1. the reaction Ru(acac)2(CO)2* + O* → Ru(acac)2(CO)* + CO2* on Ru(10-15), acac: acetylacetonate: harmonic transition-state theory on r2SCAN+rVV10//rev-vdW-DF2 (remark: the same calculation in rev-vdW-DF2 missed its lab check on barriers; only an estimate, as no saddle converged) log10(kf/s⁻¹) at 200 °C, per site at unit coverages -4.3, log10(kf/s⁻¹) at 300 °C, per site at unit coverages -1.0, log10(kf/s⁻¹) at 400 °C, per site at unit coverages 1.3, log10(k_rev/s⁻¹) at 300 °C, per site at unit coverages -15.8
2. reaction MoHCp2* → MoCp2* + H* on Mo(321): harmonic transition-state theory on optB88-vdW//rev-vdW-DF2 (remark: the same calculation in rev-vdW-DF2 missed its lab check on barriers) log10 of the forward rate coefficient in s⁻¹ at 200 °C 12.6, log10 of the forward rate coefficient in s⁻¹ at 300 °C 12.6, log10 of the forward rate coefficient in s⁻¹ at 400 °C 12.6, log10(k_rev/s⁻¹) at 300 °C, per site at unit coverages 10.4
3. surface step N2H4* + Cl* → NH2NH* + HCl* on the (111) face of rhodium: harmonic transition-state theory on RPBE//rev-vdW-DF2 log10(kf/s⁻¹) at 200 °C, per site at unit coverages 1.5, log10(kf/s⁻¹) at 300 °C, per site at unit coverages 3.5, log10(kf/s⁻¹) at 400 °C, per site at unit coverages 4.9, log10(k_rev/s⁻¹) at 300 °C, per site at unit coverages 10.0
4. dissociation of adsorbed RuH2(PF3)2 into adsorbed RuH2(PF3) and adsorbed PF3 on the Ru/Si-terminated (110) surface of CsCl-type RuSi: harmonic transition-state theory on RPBE//rev-vdW-DF2 (remark: the barrier may be too low, as DFT didn't follow the whole path) log10 of the forward rate coefficient in s⁻¹ at 200 °C 0.8, log10 of the forward rate coefficient in s⁻¹ at 300 °C 2.8, log10 of the forward rate coefficient in s⁻¹ at 400 °C 4.2, log10(k_rev/s⁻¹) at 300 °C, per site at unit coverages 3.2
5. elementary step *Co(tmeda)Cl2 + *AlH(CH3)2 → *Co(tmeda)Cl + *AlH(CH3)2Cl on CoAl(110) (Al/Co-terminated), tmeda: tetramethylethylenediamine: harmonic transition-state theory on rev-vdW-DF2 (remark: this method missed its lab check on barriers; only an estimate, as no saddle converged; further bonds break past the saddle) log10(kf/s⁻¹) at 200 °C, per site at unit coverages 8.0, log10(kf/s⁻¹) at 300 °C, per site at unit coverages 8.5, log10(kf/s⁻¹) at 400 °C, per site at unit coverages 8.8, log10(k_rev/s⁻¹) at 300 °C, per site at unit coverages 5.4
6. Ti(cyclo[CCHCHCHCHCH])(C6H6)* → Ti(C6H6)* + cyclo[CCHCHCHCHCH]* on the N/Ti-terminated TiN(100) surface: harmonic transition-state theory on optB88-vdW//rev-vdW-DF2 (remark: the same calculation in rev-vdW-DF2 missed its lab check on barriers) log10 of the forward rate coefficient in s⁻¹ at 200 °C -1.0, log10 of the forward rate coefficient in s⁻¹ at 300 °C 1.5, log10 of the forward rate coefficient in s⁻¹ at 400 °C 3.2, log10(k_rev/s⁻¹) at 300 °C, per site at unit coverages 11.5
7. surface reaction SiO(ads) → O(ads) + Si(ads) on Ir(111): harmonic transition-state theory on RPBE//rev-vdW-DF2 log10 of the forward rate coefficient in s⁻¹ at 200 °C -5.1, log10 of the forward rate coefficient in s⁻¹ at 300 °C -2.0, log10 of the forward rate coefficient in s⁻¹ at 400 °C 0.1, log10(k_rev/s⁻¹) at 300 °C, per site at unit coverages 6.2, log10 γ at 300 °C, γ = reaction probability per gas-surface collision 0.0
8. elementary step Ti(C6H6)2* + * → Ti(C6H6)* + C6H6* on Al-terminated Al3Ti(110): harmonic transition-state theory on RPBE//rev-vdW-DF2 (remark: DFT didn't follow the whole path; the reactant is unbound in this method, so this means little) log10 of the forward rate coefficient in s⁻¹ at 200 °C 5.4, log10 of the forward rate coefficient in s⁻¹ at 300 °C 6.8, log10 of the forward rate coefficient in s⁻¹ at 400 °C 7.8
9. the reaction CH3C(C)CH2* → CH3C(C)CH* + H* on Al-terminated RuAl(100): harmonic transition-state theory on RPBE//rev-vdW-DF2 log10 of the forward rate coefficient in s⁻¹ at 200 °C -0.1, log10 of the forward rate coefficient in s⁻¹ at 300 °C 2.3, log10 of the forward rate coefficient in s⁻¹ at 400 °C 3.9, log10(k_rev/s⁻¹) at 300 °C, per site at unit coverages 4.8